First-principles data

With WC, we obtain for Al3N4Ti (Pm-3m, No. 221) (fixed Al3InN4 cell) a net magnetic moment μ of 0.0 Bohr magnetons per atom.
Calculations on AlCd2MgSc8Zn4 (P2/m, No. 10) with DFT-r2SCAN yield a theoretical density of 4.644 g/cc, an average distance from each atom to its closest neighbor of 2.917 angstrom, an a-axis lattice constant of 8.394 angstrom, a lattice parameter b of 4.830 angstrom, a lattice constant c of 8.401 angstrom and a conventional unit cell angle β of 109.6 °.
Calculations on Al4CaCuGe2 (R-3m, No. 166) with PET-OMat-S (machine-learned potential) yield a G_Hill of 39.36 GPa, an E_Hill of 98.16 GPa, a stiffness matrix element C11 of 126.7 GPa, a stiffness matrix element C12 of 42.72 GPa, a stiffness matrix element C13 of 34.20 GPa and a stiffness matrix element C33 of 108.9 GPa.
Calculations on GePu (Pnma, No. 62) with DFT-PBEsol yield a bulk modulus K of 70 GPa.
Calculations on CdHg3STe3 (Amm2, No. 38) with DFT-r2SCAN yield an a-axis lattice constant of 4.529 angstrom, a lattice parameter b of 9.075 angstrom, a lattice constant c of 12.83 angstrom, a theoretical density of 7.112 g/cc, an average distance from each atom to its closest neighbor of 2.711 angstrom and a minimum distance from S to its nearest neighbors of 2.627 angstrom.
With DFT-PBEsol, we obtain for FeGa2MnPt4 (P4/mmm, No. 123) a stiffness matrix element C44 of 73.41 GPa, a polycrystalline Poisson's ratio ν (Hill average) of 0.351, a longitudinal sound velocity vl (polycrystalline) of 4.492 km/s, a speed of sound (shear waves, polycrystal) of 2.152 km/s and a θD from elastic constants of 298.2 K.
With MACE-MPA-0 (machine-learned potential), we obtain for Fe3NiPt2 (C2/m, No. 12) a volume per atom of 13 Å3/atom.
Calculations on C7HfNb3Ta3 (R3m, No. 160) (external pressure of 2.5 GPa) with SevenNet-0 (machine-learned potential) yield a volume per atom of 11 Å3/atom.
With mBEEF, we obtain for C2GeHf4Zn (P-6m2, No. 187) a formation energy of -0.7 eV per atom.
With DFT-HSE06, we obtain for Ni4Ru2Si10VW (C2, No. 5) (remark: doubtful: it includes the strain energy of another functional's geometry) a formation energy of -0.4 eV per atom.
With DFT-r2SCAN, we obtain for CoTaNbSb3 (I212121) a volume per atom of 20 Å3/atom.
With PET-OMat-S (machine-learned potential), we obtain for Ni2SbY (P63/mmc, No. 194) (remark: without LO-TO splitting) a highest optical phonon frequency at Γ of 204 cm-1.